According to PBE+D3, Zn substituting for Al (site 2 of 4) in Al4Se3S [P3m1] (1 in 16) (remark: doubtful: the moment doesn't fit the electron count, so bands are partly filled on this k-mesh) has a net spin moment of the cell of 0.556 μB and a largest spin moment on one atom of 0.029 μB.

At the DFT (LDA) level, a neutral Al vacancy (site 2 of 3) in InGa$_2$Al$_3$N$_6$ [Cm] (36-atom simulation cell) shows a net spin moment of the cell of 2.952 μB and a largest spin moment on one atom of 0.684 μB.

At the PBE+D3 level, a neutral N interstitial in LiSrN [P42/mmc] (24-atom cell) shows a net spin moment of the cell of 1 μB and a largest spin moment on one atom of 0.399 μB.

At the revTPSS level, substitutional Ga on the Sn site in ordered Sn$_{0.5}$Si$_{0.5}$O$_2$ [P2$_1$] (1 out of 4) shows a net spin moment of the cell of 1 μB and a largest spin moment on one atom of 0.414 μB.

At the DFT (PBE) level, substitutional Sb on the Te site in LaTeF [P4/nmm] (1 out of 8) (remark: doubtful) shows a net spin moment of the cell of 0.148 μB and a largest spin moment on one atom of 0.043 μB.

According to DFT (PBEsol), substitutional B on the C site in β-dipotassium carbonate (doped with 12.5% boron) has a net spin moment of the cell of 0.996 μB and a largest spin moment on one atom of 0.184 μB.

According to DFT (PBE), substitutional Na on the Li site in LiSr$_2$CoN$_2$ [P4$_2$/mnm] (1 out of 4) has a net spin moment of the cell of 8 μB and a largest spin moment on one atom of 1.499 μB.

According to DFT (PBEsol), neutral antisite Al on the As sublattice in Al$_3$PAs$_2$ [Imm2] (30-atom simulation cell) (remark: doubtful: the moment doesn't fit the electron count, so bands are partly filled on this k-mesh) has a net spin moment of the cell of 1.426 μB and a largest spin moment on one atom of 0.108 μB.